Simulation summary

crystal; space group; method; remark; result
MgHfZn; P4/nmm; MACE-MPA-0 (machine-learned potential); doubtful: it relaxed to a cell whose proportions differ from the given one's by over 8%; "elastic tensor component C44 51.87 GPa; Poisson's ratio (Hill) 0.279; longitudinal acoustic velocity (polycrystalline average) 3.906 km s⁻¹; isotropic aggregate VS 2.164 km s⁻¹; θD^el 266.8 K"
InAl4P3As2; I-4m2; PET-MAD-S 1.6 (machine-learned potential); -; "elastic tensor component C44 52.90 GPa; Poisson's ratio (Hill) 0.261; hardness (Vickers, empirical estimate) 6.159 GPa; longitudinal acoustic velocity (polycrystalline average) 6.050 km s⁻¹; isotropic aggregate VS 3.440 km s⁻¹; θD^el 403.7 K"
Sc2RuPd; P4/mmm; MACE-MPA-0 (machine-learned potential); -; "elastic tensor component C44 48.61 GPa; Poisson's ratio (Hill) 0.310; longitudinal acoustic velocity (polycrystalline average) 5.310 km s⁻¹; isotropic aggregate VS 2.785 km s⁻¹; θD^el 359.0 K"
LiAgAl2Te4; I-4; PET-MAD-S 1.6 (machine-learned potential); -; "elastic tensor component C44 22.50 GPa; Poisson's ratio (Hill) 0.306; longitudinal acoustic velocity (polycrystalline average) 3.533 km s⁻¹; isotropic aggregate VS 1.866 km s⁻¹; θD^el 199.3 K"
Mg3Rh3Ge; R-3m; PET-MAD-S 1.6 (machine-learned potential); -; "elastic tensor component C44 62.94 GPa; Poisson's ratio (Hill) 0.269; longitudinal acoustic velocity (polycrystalline average) 5.433 km s⁻¹; isotropic aggregate VS 3.056 km s⁻¹; θD^el 402.3 K"
AgCuF6; P312; PBEsol; -; "elastic tensor component C44 49.25 GPa; maximum local spin moment 0.620 μB; Poisson's ratio (Hill) 0.296; longitudinal acoustic velocity (polycrystalline average) 4.766 km s⁻¹; isotropic aggregate VS 2.567 km s⁻¹; θD^el 372.5 K"
HfPt2Ag; I4/mmm; PET-OMat-S (machine-learned potential); -; "elastic tensor component C44 103.9 GPa; Poisson's ratio (Hill) 0.313; longitudinal acoustic velocity (polycrystalline average) 4.210 km s⁻¹; isotropic aggregate VS 2.197 km s⁻¹; θD^el 285.7 K"
Ba3GeSn2O9; P-3m1; SevenNet-0 (machine-learned potential); -; "elastic tensor component C44 80.76 GPa; Poisson's ratio (Hill) 0.237; longitudinal acoustic velocity (polycrystalline average) 6.021 km s⁻¹; isotropic aggregate VS 3.535 km s⁻¹; θD^el 485.3 K"
RbKCd2Sb2; P-3m1; PBEsol; -; "elastic tensor component C44 10.64 GPa; Poisson's ratio (Hill) 0.229; longitudinal acoustic velocity (polycrystalline average) 3.086 km s⁻¹; isotropic aggregate VS 1.831 km s⁻¹; θD^el 184.6 K"
La2AsBi; R-3m; MACE-MPA-0 (machine-learned potential); -; "elastic tensor component C44 44.64 GPa; Poisson's ratio (Hill) 0.241; longitudinal acoustic velocity (polycrystalline average) 3.655 km s⁻¹; isotropic aggregate VS 2.135 km s⁻¹; θD^el 219.6 K"
KSr2InBr6; R3; MACE-MPA-0 (machine-learned potential); -; "elastic tensor component C44 8.54 GPa; Poisson's ratio (Hill) 0.345; longitudinal acoustic velocity (polycrystalline average) 2.781 km s⁻¹; isotropic aggregate VS 1.351 km s⁻¹; θD^el 131.9 K"
BaMgPt2In; I-4m2; PET-MAD-S 1.6 (machine-learned potential); -; "elastic tensor component C44 31.43 GPa; Poisson's ratio (Hill) 0.334; longitudinal acoustic velocity (polycrystalline average) 3.430 km s⁻¹; isotropic aggregate VS 1.713 km s⁻¹; θD^el 200.2 K"
ordered NaAl0.5Ga0.5S2; I-4; PET-OMAD-S (machine-learned potential); -; "elastic tensor component C44 20.81 GPa; Poisson's ratio (Hill) 0.327; longitudinal acoustic velocity (polycrystalline average) 4.579 km s⁻¹; isotropic aggregate VS 2.324 km s⁻¹; θD^el 275.1 K"
CdGeN2; R-3m; LDA; -; elastic tensor component C44 -16.60 GPa
Sr3AsBr3; Pm-3m; HISS; -; "elastic tensor component C44 14.73 GPa; Poisson's ratio (Hill) 0.235; longitudinal acoustic velocity (polycrystalline average) 3.905 km s⁻¹; isotropic aggregate VS 2.299 km s⁻¹; θD^el 232.2 K"
L12 Ni3Pd; -; HISS; -; "elastic tensor component C44 85.27 GPa; maximum local spin moment 0.984 μB; Poisson's ratio (Hill) 0.326; longitudinal acoustic velocity (polycrystalline average) 4.633 km s⁻¹; isotropic aggregate VS 2.354 km s⁻¹; θD^el 334.1 K"
WNiCu2; P4mm; MACE-MPA-0 (machine-learned potential); -; "elastic tensor component C44 108.8 GPa; Poisson's ratio (Hill) 0.346; longitudinal acoustic velocity (polycrystalline average) 4.694 km s⁻¹; isotropic aggregate VS 2.277 km s⁻¹; θD^el 325.4 K"
ordered In0.6Al0.4P; I-4m2; GFN1-xTB (tight binding); -; "elastic tensor component C44 35.92 GPa; Poisson's ratio (Hill) 0.323; hardness (Vickers, empirical estimate) 4.229 GPa; longitudinal acoustic velocity (polycrystalline average) 5.334 km s⁻¹; isotropic aggregate VS 2.726 km s⁻¹; θD^el 313.6 K"
CoNiW2As4; P-3m1; SevenNet-l3i5 (machine-learned potential); -; "elastic tensor component C44 103.1 GPa; Poisson's ratio (Hill) 0.373; longitudinal acoustic velocity (polycrystalline average) 4.407 km s⁻¹; isotropic aggregate VS 1.986 km s⁻¹; θD^el 268.8 K"
CaYS2; R-3m; PET-OMat-S (machine-learned potential); -; "elastic tensor component C44 60.33 GPa; Poisson's ratio (Hill) 0.237; longitudinal acoustic velocity (polycrystalline average) 6.017 km s⁻¹; isotropic aggregate VS 3.535 km s⁻¹; θD^el 416.4 K"
NbVAl6; P4/mmm; PET-MAD-S 1.6 (machine-learned potential); -; "elastic tensor component C44 100.8 GPa; Poisson's ratio (Hill) 0.182; longitudinal acoustic velocity (polycrystalline average) 7.858 km s⁻¹; isotropic aggregate VS 4.897 km s⁻¹; θD^el 650.1 K"
ordered RbCd0.5Zn0.5Sb; P-6m2; PET-MAD-S 1.6+D3(BJ) (machine-learned potential); -; "elastic tensor component C44 14.30 GPa; Poisson's ratio (Hill) 0.216; longitudinal acoustic velocity (polycrystalline average) 3.309 km s⁻¹; isotropic aggregate VS 1.991 km s⁻¹; θD^el 201.7 K"
CsCdGaCl6; P312; MACE-MPA-0+D3(BJ) (machine-learned potential); -; "elastic tensor component C44 6.87 GPa; Poisson's ratio (Hill) 0.321; longitudinal acoustic velocity (polycrystalline average) 2.990 km s⁻¹; isotropic aggregate VS 1.535 km s⁻¹; θD^el 160.9 K"
CuRhPt4Al6; I4/mmm; PET-OMat-S (machine-learned potential); -; "elastic tensor component C44 75.29 GPa; Poisson's ratio (Hill) 0.385; longitudinal acoustic velocity (polycrystalline average) 4.137 km s⁻¹; isotropic aggregate VS 1.789 km s⁻¹; θD^el 246.8 K"